r²SCAN run on Rh5Bi8 in P-1, (10-1) surface finished: electron work function = 3.95 eV
r²SCAN run on Zr2VSi2 in P4/mbm finished: maximum atomic magnetic moment μ_max = 1.38 μ_B, saturation magnetization = 0.00 T, absolute value of the spin polarization at EF = 0.00 %, ferromagnetic stabilization energy relative to the lowest competing magnetic order = -68 meV per magnetic atom
r²SCAN run on LuScC in F-43m finished: net spin moment = 0.00 Bohr magnetons per atom
the study of a defect (r2SCAN, against HSE06's band edges) run on Sc2MoO6 in P42/mnm, interstitial Ne finished: defect formation energy for a midgap Fermi level, minimized over the allowed atomic chemical potentials = 2.28 eV, interstitial E_f at EF = Eg/2 (elemental chemical potential) = 2.28 eV
r²SCAN run on LiPt2Al in P4/mmm, (111) surface finished: electron work function = 4.57 eV
r2SCAN+U run on BaLa2NiO5 in Immm finished: E_f = -3.01 eV/atom
r²SCAN run on Pd13Ge2 in P-1, C in an interstitial position finished: E_bind (single C interstitial) = -0.56 eV, relaxation volume Ω_rel of an interstitial carbon atom = 8.8 Å3, net spin moment change of the simulation cell after inserting one carbon atom = 0.00 μ_B
r²SCAN run on Sc3HfZrCN4 in I4mm finished: modulus of rigidity = 181 GPa, Young's modulus = 430 GPa